DFT results

Q: What does ωB97M-V//ωB97X-D3(BJ) give for the gas-phase dissociative ionization e⁻ + GeH2MeCl → GeH2Me + Cl⁺ + 2 e⁻ (remark: not checked against measurements)?
A: The thermochemical threshold energy at 0 K is 17.23 eV.

Task: estimate the PBEsol + Boltzmann transport result for Ta3B2 in P4/mbm (remark: the same calculation in r2SCAN missed its lab check).
Answer: phonon-limited resistivity at 673 K (along a) 26.5 μΩ cm, phonon-limited resistivity at 673 K (along c) 15.8 μΩ cm and phonon-limited resistivity at 673 K (averaged over directions) 21.6 μΩ cm

Task: estimate the ωB97M-V//ωB97X-D3(BJ) result for the gas-phase dissociation SiCl3(OMe)⁻ → SiCl3 + OCH3⁻ (remark: not checked against measurements).
Answer: dissociation energy at 0 K 3.88 eV

Q: What does PBE0-D3(BJ)/SMD//B3LYP-D4 give for Zn–O cleavage by HF(aq) in Zn(OH)(H2O)2–OZn(OH)(H2O)2 (In, Ga, Zn or Sn oxide model cluster, e.g. for IGZO or ITO) (3 additional explicit H₂O, etchant at 1 mol L⁻¹, path starting with binding of the new group at the metal center) (remark: this method missed its lab check; the metal has fewer neighbors than in many solids, so may react far more easily than its film; the metal may hold too few waters; ωB97M-V's barriers on metals are below measured ones; forms with a further bridge, which can be much lower, were left out)?
A: The Gibbs energy barrier at 25 °C (largest rise from the reactants or any minimum reached first) is 43.9 kJ/mol and the log10 of the Eyring rate per bond in s⁻¹ (25 °C, 1 mol/L of etchant) is 5.1.

Task: estimate the rev-vdW-DF2 result for the reaction SiCl2CH2CHCH2* → CH2CHCH2* + SiCl2* on Ni/Si-terminated NiSi(111) (remark: not checked against measurements).
Answer: reaction energy (each species adsorbed separately) -0.42 eV

Q: What does PBEsol ΔSCF on r²SCAN+rVV10 geometries give for a Ta atom (bonded to 5 Cl, and to N of the surface) of intact adsorbed TaCl5 on amorphous Si3N4 with 4.3 NH2 and 4.3 NH per nm² (coverage 0.86 per nm²) (remark: not checked against measurements; one small patch, and a learned potential made the glass; the surface is metastable, as it has a lower form; a bond of the surface opens; less sure, as electrons probably drifted into a level that the hole pulls down; less sure for a transition metal in a compound)?
A: The core-level Ta 4f7/2 binding-energy shift (relative to Ta bonded to 5 Cl in gaseous TaCl5) is -3.47 eV.

Q: What does rev-vdW-DF2 give for cyclo[C(CHCH)CHCHCHCH](ads) + O(ads) → cyclo[C(CHC)CHCHCHCH](ads) + OH(ads) on Ir(111) (remark: this method missed its lab check)?
A: The activation barrier from the separately adsorbed reactants is 1.39 eV.

Task: estimate the transition-state theory on r²SCAN+rVV10 result for the reaction O-H* + MoO2Cl2 → O-MoO2Cl* + HCl at a full inhibitor layer of acetylacetone (enol) (bound by Hacac + OH* → C5H7O2* + H2O; 3.3 per nm²) on amorphous HfO2 with 6.7 OH per nm² (1.19 nm² cell, gas at 10 Pa) (remark: not checked against measurements; from a constrained structure, not a true saddle; one patch of a glass that a learned potential made; with estimated vibrations).
Answer: log10 of the net rate per site in s⁻¹, ignoring competing reactions (250 °C) -2.8, log10 of the net rate per site in s⁻¹, ignoring competing reactions (400 °C) -2.4 and log10 of the net rate per site in s⁻¹, ignoring competing reactions (550 °C) -2.1

Q: What does r²SCAN with HSE06 band edges + a polaron self-interaction correction give for Na(In) in Ga1 In1 O4 Zn1 in R3m (best-case growth conditions for incorporation, μ_Na = -2.34 eV and μ_In = -2.98 eV with the elemental standard states as zero) (remark: not checked against measurements)?
A: The formation energy with Fermi level at valence band top (charge -1) is 5.01 eV.

Q: What does ωB97M-V//PBE0-D3(BJ) give for the gas-phase reaction Ir(thd)3 → Ir(thd)2 + thd (thd: 2,2,6,6-tetramethyl-3,5-heptanedionato) (remark: not checked against measurements)?
A: The bond dissociation enthalpy at 298 K is 340.5 kJ/mol, the Gibbs energy of reaction at 298 K and 1 bar is 264 kJ/mol, the Gibbs energy of reaction at 500 K and 1 bar is 210 kJ/mol and the Gibbs energy of reaction at 700 K and 1 bar is 157 kJ/mol.

Task: estimate the DFT-PBEsol result for the band of the rock of AsH2 bonded to Si (mixed with the bend of SiH bonded to three Si; one mode per cell) at the reacting site after the step AsH3(g) → AsH2* + H* (at two bonded surface atoms (bare Si and bare Si)) on otherwise hydrogen-covered silicon (110) face (cell covering 1.3 square nanometres) (remark: not checked against measurements; the product may have lower forms; rough, from few k-points).
Answer: infrared intensity (per cell, summed over both in-plane directions) 11 km/mol

Q: What does ωB97M-V//ωB97X-D3(BJ) give for the pre-reaction complex in the gas-phase reaction of MoCl5 with Si(NH2)(OSiH3)3 to give Mo(NHSi(OSiH3)3)Cl4 and HCl (doublet; second reactant: a molecular model of an amino group on oxide; surface modeled: silicon oxynitride) (remark: not checked against measurements)?
A: The enthalpy at 298 K relative to the separated reactants is -101.6 kJ/mol.

Task: estimate the r²SCAN+rVV10 result for the reaction Sn-O-H* + Hf(NMe2)4 → Sn-O-Hf(NMe2)3* + HNMe2 (next cycle's ligand exchange; following O-H* + SnCl4 → O-SnCl3* + HCl and then O-SnCl3* + H2O → O-SnCl2(OH)* + HCl and then O-SnCl2(OH)* + H2O → O-SnCl(OH)2* + HCl and then O-SnCl(OH)2* + H2O → O-Sn(OH)3* + HCl; the grafted Sn is bonded to one O and one OH of the surface) on α-cristobalite SiO2(101) with 4.9 single Si-OH groups per nm² (cell cross-section 1.63 nm² parallel to the surface) (remark: other bonds change too).
Answer: length of the new Hf-O bond in the product 1.95 Å

Q: What does DFT (LDA) give for wurtzite AlN alloyed with Ca and Hf at 25% and 25% of the cation sites, respectively (no applied stress, one quasirandom Al24Ca12Hf12N48 supercell, lowest-energy route found for polarity inversion of 48 f.u., path unconstrained) (remark: not checked against measurements)?
A: The switching barrier is 31.9 meV per formula unit.

Q: What does DFT-r2SCAN give for F(Ge) in Ge1 Si3 in P-4m2 (atomically ordered alloy) (remark: the spin is unsure)?
A: The unpaired electrons (charge +1) is 0.0, the unpaired electrons (charge 0) is 1 and the local moment on the F atom (charge 0, in its PAW sphere) is 0.02 μB.

Q: What does ωB97X-D3(BJ) give for gaseous SiClBr2⁻ (singlet, anion of: dibromochlorosilyl radical)?
A: The Si-Cl distance is 2.173 Å, the Si-Br distance (center to ligand) is 2.364 Å, the Br-Si-Br angle is 97 degrees and the Br-Si-Cl angle is 97 degrees.